DFT results

formula & symmetry & case & theory & resistivity at 300 K [μΩ cm] \\
\hline
ZrTi3Ge2 & I4mm & - & DFT-PBEsol & 39.7 \\
V2WNb2 & R-3m & - & DFT-PBEsol & 22.3 \\
RuPdGa2 & Fm-3m & - & DFT-r2SCAN & 15.5 \\
TaWCo6 & P4/mmm & - & DFT-PBEsol & 13.4 \\
AgZr6Sn & P-6m2 & - & DFT-r2SCAN & 149.3 \\
Zr6IrPd & I4/mmm & - & DFT-PBEsol & 46.4 \\
CaCu2Al & P63/mmc & - & DFT-PBEsol & 6.8 \\
TiIr2In & I4/mmm & cell parameters taken from HfIr2In & DFT-PBEsol & 16.6 \\
ZrCo2Si2 & I4/mmm & - & DFT-PBEsol & 11.9 \\
HfZrN2 & Pmma & - & DFT-PBEsol & 14.3 \\
Zr2PdNiCu2In2 & P-4m2 & - & DFT-PBEsol & 30.6 \\
HfZn3Ga3 & R-3m & cell parameters taken from VZn3Ga3 & DFT-r2SCAN & 14.8 \\